Simulation summary

Fe3Ni (space group Cmmm) | r2SCAN | spontaneous magnetization 2.24 T | electron spin polarisation at ε_F -63 %
BaSrLa2Ir (space group P4/mmm) | r2SCAN | Ir 5d PDOS per atom integrated over occupied states 8.1 | mean energy of the filled iridium 5d states measured from the Fermi level -2.59 eV
KNa5P2 (space group Immm) | r2SCAN+rVV10 | electron m* (∥ a) 0.13 m₀ | m_e*[010] 0.15 m₀ | effective electron mass in the c direction 0.15 m₀
Gd3In (space group Pm-3m) | r2SCAN | avg. Bader vol. (Gd) 25.3 Å³ | avg. Bader vol. (In) 40.7 Å³
TlHgAsS3 (space group Cmce) | r2SCAN+rVV10 | elastic modulus c11 40.1 GPa | elastic modulus c12 27.0 GPa | elastic modulus c13 18.2 GPa | elastic modulus c22 42.1 GPa | elastic modulus c23 23.0 GPa | elastic modulus c33 39.8 GPa
Sr2CuAuAl4 (space group Amm2) | r2SCAN | real part of the dielectric function at 633 nm 0.72 | ε″(633 nm) 15
La4AsP2N (space group Cmcm) | HSE06 | calculated minimum direct band gap 0.55 eV | calculated band gap including spin-orbit coupling 0.37 eV
C8H12BrN3O3S (space group P21) | r2SCAN+rVV10 | average electron effective mass 4.80 m₀
Sr4Cu3Zn (space group Pmm2) | r2SCAN | real part of the dielectric function at 633 nm -9.5 | ε″(633 nm) 10
BaZnSb2 (space group I4/mmm) | r2SCAN+rVV10 | Zn–Sb nearest-neighbor distance 2.74 Å | shortest Sb–Sb distance 3.14 Å | Ba–Sb nearest-neighbor distance 3.53 Å
α-Ge3N4 | r2SCAN | elastic modulus c11 322 GPa | elastic modulus c12 124 GPa | elastic modulus c13 108 GPa | elastic modulus c33 347 GPa | elastic modulus c44 93.0 GPa | elastic modulus c15 -11.9 GPa
Tl3SeF (space group P21/m) | r2SCAN+rVV10 | average electron effective mass 0.26 m₀
Ni12CuSb3 (space group P4/mmm) | r2SCAN | Ni–Cu nearest-neighbor distance 2.46 Å | shortest Ni–Ni distance 2.46 Å | Ni–Sb nearest-neighbor distance 2.56 Å
Sc6GaSi2 (space group Immm) | r2SCAN | heat of formation -0.62 eV atom⁻¹
tetragonal ZnF2 | r2SCAN | band gap pressure coefficient 5.0 meV/GPa | calculated volume deformation potential of the band gap a_V -0.57 eV | calculated dE_g^dir/d ln V -0.57 eV | bulk modulus −V(∂P/∂V) 116 GPa [lab value: bulk modulus = 105.2 GPa (adiabatic)]
HfRhCuIn (space group F-43m) | r2SCAN | real part of the dielectric function at 633 nm 0.86 | ε″(633 nm) 9.9
EuAsO2Br (space group P21/m) | r2SCAN | As quadrupolar coupling constant C_Q (absolute value) 213 MHz | highest-frequency As NQR line 120 MHz | principal component of the electric field gradient at the bromine site 4.29 ×10²¹ V/m² | Br quadrupolar asymmetry parameter η_Q 0.81 | Br quadrupolar coupling constant C_Q (absolute value) 32.0 MHz | highest-frequency Br NQR line 17.7 MHz
Ni7GaSi2 (space group I4/mmm) | r2SCAN | unscreened free-electron (Drude) plasma energy 3.60 eV | minimum unscreened plasma energy over polarizations 3.41 eV | lowest bulk plasmon energy 18.18 eV | localized surface plasmon resonance quality factor −ε_1/ε_2 at 633 nm 0.56 | solar-weighted absorptance of an optically thick sample 36 % | light transmittance τ_v of a 10 nm layer 29 %
Cs2NaPuAt6 (space group Fm-3m) | r2SCAN+rVV10 | magnetic moment on the plutonium atom 4.96 μB
Mn3V(PO4)6 (space group R3) | r2SCAN+U | magnetic moment on the vanadium atom 0.05 μB
ZrNb3Mn8 (space group Cm) | r2SCAN | plasma energy 1.60 eV | Fermi velocity v_F (rms) 1.39 ×10⁵ m/s | ρ_0λ product 29.4 ×10⁻¹⁶ Ω m² | minimum unscreened plasma frequency 1.36 eV | maximum Drude plasma frequency 1.85 eV | ρ_0λ along the best axis 23.0 ×10⁻¹⁶ Ω m²
cubic Laves phase SrRh2 | r2SCAN | real part of the dielectric function at 633 nm -13 | ε″(633 nm) 18
Y5Mg3 (space group P4/mmm) | r2SCAN | d(log moment)/d(log volume) 0.54 | bulk modulus −V(∂P/∂V) 42.4 GPa
CaAu3Bi (space group Cmcm) | r2SCAN | optical absorption per unit volume of a small spherical particle in water between 400 and 700 nm 22 μm²/μm³ | optical absorption per unit volume of a small spherical particle in water between 700 and 1350 nm 4.8 μm²/μm³
Cu3TaTe3S (space group R3m) | r2SCAN+rVV10 shifted to the HSE06 gap | n_o(589 nm) 3.44 | refractive index along the c axis at 589 nm 3.23
VRh6Ir (space group P4/mmm) | r2SCAN | width of the energy range where the principal components of Re ε differ in sign 0.00 eV | average interband contribution to Im(ε) in the 800–2500 nm range 92
CaLaMg2 (space group P4/mmm) | r2SCAN | Ca–Mg nearest-neighbor distance 3.45 Å | La–Mg nearest-neighbor distance 3.45 Å
NaSrP (space group P-62m) | r2SCAN+rVV10 | elastic modulus c11 79.4 GPa | elastic modulus c12 20.5 GPa | elastic modulus c13 21.8 GPa | elastic modulus c33 95.2 GPa | elastic modulus c44 35.2 GPa
Cs2Tb6N2Te7 (space group C2/m) | r2SCAN+rVV10 | volume per atom 32.6 Å3/atom
Sr2EuBiO6 (space group R-3) | r2SCAN | abs(m_spin) on Eu (SOC) 5.89 μB | net spin magnetic moment including spin–orbit interaction 5.98 μB per formula unit
UFe2Ge2 (space group I4/mmm) | r2SCAN | unscreened free-electron (Drude) plasma energy 3.70 eV | minimum unscreened plasma energy over polarizations 3.49 eV | lowest bulk plasmon energy 16.55 eV | solar-weighted absorptance of an optically thick sample 47 % | light transmittance τ_v of a 10 nm layer 30 % | width of the energy range where the principal components of Re ε differ in sign 0.00 eV
ZrCrGe (space group P-62m) | r2SCAN | spontaneous magnetization 0.48 T | electron spin polarisation at ε_F -29 %